Calculated properties

- tetragonal Pt8Ta(001) surface (I4/mmm, No. 139), 7.8 Å thick film: PBEsol density of states within about 0.2 eV of the Fermi energy 1.055 states/eV per atom
- trigonal CuSbF6 (copper(I) hexafluoroantimonate) (P-31c, No. 163), magnesium substitutional on copper, sublattice concentration 1/6: HSE06 density of states within about 0.4 eV of the Fermi energy 0.062 states/eV per atom